## TaNb4Mn4P4 in I4/m
DFT-r2SCAN results
rigidity modulus: 115 GPa
E: 288 GPa

## cubic Co1 Cu3 Pd4 in Im-3m, No. 229
DFT-r2SCAN results
rigidity modulus: 54 GPa
E: 146 GPa

## orthorhombic Co1 Ge1 Ti1 in Pnma, No. 62
DFT-r2SCAN results
rigidity modulus: 74 GPa
E: 193 GPa

## rhombohedral Po2 S1 Sb2 in R-3m, No. 166
r2SCAN+D4 results
rigidity modulus: 18 GPa
E: 45 GPa